Q: What does PET-OMAD-S (machine-learned potential) give for InGa2As3 (space group I-4m2) (+1.2% biaxial strain in the (001) plane)?
A: The energy relative to the unstrained cell is 1.742 meV/atom and the mean in-plane stress, positive in tension is 0.966 GPa.

Q: What does PET-OMat-S (machine-learned potential) give for ordered LaPd2Ga1.5Al1.5 (space group P6/mmm) (biaxially strained by +2% in the (10-10) plane)?
A: The energy relative to the unstrained cell is 7.591 meV/atom and the mean in-plane stress, positive in tension is 3.138 GPa.